{"compound": "silicon carbide", "space_group": "P6₃mc", "system": "4H, uniaxial tensile stress along [21̄1̄3]", "method": "DFT-r2SCAN", "distance between the Si-C neighbours that the load stretches most (at 0% tensile strain) [Å]": 1.894, "distance between the Si-C neighbours that the load stretches most (at 1% tensile strain) [Å]": 1.906, "distance between the Si-C neighbours that the load stretches most (at 2.5% tensile strain) [Å]": 1.926, "distance between the Si-C neighbours that the load stretches most (at 5% tensile strain) [Å]": 1.962, "distance between the Si-C neighbours that the load stretches most (at 7.5% tensile strain) [Å]": 2.002, "distance between the Si-C neighbours that the load stretches most (at 10% tensile strain) [Å]": 2.047}